DFT results

When YSH (space group P-6m2) is calculated with RPA@r2SCAN (remark: doubtful: it includes the strain energy of another functional's geometry), the formation energy per atom is -1.83 eV/atom.

We ran DFT (r2SCAN) on Ta3NbO10 (space group Cm) (+1.6% biaxial strain in the (001) plane) and found that its average volume per atom is 14.2 A^3/atom.

We ran MACE-MPA-0 (machine-learned potential) on Ca2TaZrO6 (space group R3) (remark: without LO-TO splitting) and found that its highest Γ-point phonon frequency is 612 1/cm.

We ran v2-sregTM on cubic Na2LiFeH6 (sodium lithium iron hydride) (space group Fm-3m) and found that its magnetic moment is 0.10 μB per atom.

When Sr2Ti2Sb2OF2 (space group I4/mmm) (-1% biaxial strain in the (001) plane) is calculated with SevenNet-0 (machine-learned potential), the ΔE vs. the undeformed cell is 2.218 meV/atom and the average of the two in-plane principal stresses (tension taken as positive) is -1.885 GPa.

We ran r2SCAN+D3(BJ) on rhombohedral TiV3Te8 (titanium vanadium telluride) (space group R-3m) (spins 120° order) and found that its DOS within ~0.4 eV of EF is 0.600 states/eV per atom, its max. atomic spin moment ms is 1.517 Bohr magnetons and its energy relative to the ferromagnetically initialized solution is 59.48 meV per V atom.

We ran DFT (PBEsol) on cubic LiYbRhSb (lithium ytterbium rhodium antimonide) (space group F-43m) and found that its DOS within ~0.2 eV of EF is 2.964 states/eV per atom, its Fermi-surface average of vF is 0.754 10⁵ m/s, its spin polarization near the Fermi level is -67.48 % and its max. atomic spin moment ms is 0.295 Bohr magnetons.

We ran TPSSh on triclinic C20Cl14N4 (space group P-1) (at 3 GPa) and found that its theoretical energy band gap is 1.92 eV.